Calculated properties

| Compound | Case | Functional | Remark | Result |
|---|---|---|---|---|
| Fe on Mo's site beside O on S's site in free-standing monolayer 2H-MoS2 | - | r²SCAN+rVV10 | a lower bound, as the guest's own compounds aren't counted; not checked against measurements | defect formation energy (DFE) for charge state 0 (Mo-rich, Fe source: bcc Fe, O source: O2 gas) 0.76 eV; defect formation energy (DFE) for charge state 0 (S-rich, Fe source: bcc Fe, O source: O2 gas) -0.63 eV |
| m-ZrO2 | titanium substituting for zirconium neighboring carbon substituting for oxygen, charge +1, spin 1/2, on the O site with 3 Zr at a mean 2.09 Å, about C1 symmetry, nucleus: Ti with 1 C at 1.97 Å and 6 O at 1.98 to 2.28 Å, part of the defect, 1.97 Å from the atom with the most spin | r²SCAN on HSE06 geometries | not checked against measurements; this charge is never the stable one; the sign means little, as η is near 1 | CQ(⁴⁷Ti) 31.1 MHz |
| NH3* → NH2* + H* on EtCp-precovered Ir(211) (1.6 EtCp/nm²) | lateral cell area: 1.82 nm² | harmonic transition-state theory on rev-vdW-DF2 | this method missed its lab check on clean surfaces' barriers | log10 of the forward rate constant in s⁻¹ at 200 °C 5.6; log10 of the forward rate constant in s⁻¹ at 300 °C 6.9; log10 of the forward rate constant in s⁻¹ at 400 °C 7.8; log10 of the reverse rate coefficient in s⁻¹ per surface site at 300 °C, for unit coverages of the reacting species -0.1 |
| solid-phase Au(PCl3)Cl | molecular crystal, space group P21/c, Z = 4 in the primitive cell | PBE0-D4//rev-vdW-DF2 | the same calculation in rev-vdW-DF2 missed its lab check on differences between like compounds | E_sub (no ZPE or thermal corrections) 103.9 kJ mol⁻¹; ΔH_subl at T = 298 K 99.1 kJ mol⁻¹; ΔE_disp (D4 part of the static sublimation energy) 94.9 kJ mol⁻¹ |
| TiN(100) with each replaced N exchanged for 2 O, 5.6 per nm², starting from the bare surface | recoil ejection of TiO from the surface, kick along the outward normal to the group TiO as a whole with ligands that it shared with its neighbours, which has 1 Ti-N, 3 Ti-O and 1 O-Ti bonds to the surface and whose Ti is outermost, 0.71 nm² cell at 0 K, one trajectory after a recoil of 13.4 eV | r²SCAN molecular dynamics | - | net rise of the TiO over the first 8.54 fs 0.53 Å; net rise of the TiO over the first 18.08 fs 1.05 Å; net rise of the TiO over the first 28.88 fs 1.57 Å; net rise of the TiO over the first 39.78 fs 2.03 Å; net rise of the TiO over the first 53.32 fs 2.52 Å; net rise of the TiO over the first 69.94 fs 3.01 Å |
| Mg/Zr co-doped zinc-blende Al0.75Sc0.25N (8.33% Mg and 8.33% Zr, as fractions of cation sites) | fully relaxed, single Al28Sc12Zr4Mg4N48 SQS | r²SCAN+rVV10 | - | volume per cation 23.85 Å3 |
| reaction Ru(acac)2(CO)2(g) + Al(CH3)3(g) → RuAl(s) + 9/4 CHCCCH(g) + 6 CO(g) + 37/4 H2(g) | acac: acetylacetonate | CCSD(T) with measured sublimation enthalpies and rev-vdW-DF2's formation energy of the solid | - | ΔH(298 K) of reaction 14.48 eV |
| Ni(111) with its terrace covered by 4.8 Br per nm² | etch step *NiBr + *Br → NiBr2(g) (the Ni is an adatom, and takes Br from the terrace), A = 0.83 nm² per surface cell | rev-vdW-DF2//r²SCAN+rVV10 | not checked against measurements; the open-shell product is less sure | energy of the desorbed gaseous product relative to its adsorbed state 3.11 eV |